Simulation summary

formula & space group & theory & remark & ΔH_mix relative to BaBr₂ (P6̄2m) and BaCl₂ (P6̄2m) [meV per atom] \\
\hline
Ba3Br2Cl4 & Amm2 & DFT-LDA & doubtful: it includes the strain energy of another functional's geometry & 40.28 \\